Computed values

* cubic SrCl2, -4.5% uniaxial deformation along [111], cell otherwise fixed: DFT (PBE) strain energy 8.956 meV/atom, uniaxial stress σ (positive in tension) -2.311 GPa
* CuYAs2 in P4/nmm, #129: DFT (PBEsol) electronic density of states near the Fermi level (within about 0.2 eV) 0.254 states/eV per atom, Hill shear modulus 57.88 GPa, VRH Young's modulus 145.5 GPa, stiffness matrix element C11 186.6 GPa, stiffness matrix element C12 61.61 GPa, stiffness matrix element C13 66.65 GPa